Calculated properties

Re2SSeTe2 in P-1, sheet, 3 layers / optB88-vdW / IP 5.00 eV